DFT-PBE gives Cd3Ga2SnO8 (Cm) a conduction-band effective mass of 0.13 m_e.
DFT-PBE predicts that monoclinic tungsten chromium oxide WCr3O8 (Pm) (under biaxial strain of -1% in the (001) plane) has a longest O–neighbour distance in the first coordination sphere of 2.102 Å and an out-of-plane strain normal to (001) of 0.766 %.
DFT-PBE gives a sheet of AlB3N2P2 an electron affinity of 3.63 eV.
PBE+D3(BJ) predicts that Bi4Se3Te3 (Pm) (+0.5% biaxial strain in the (001) plane) has an average volume per atom of 30.7 A^3/atom.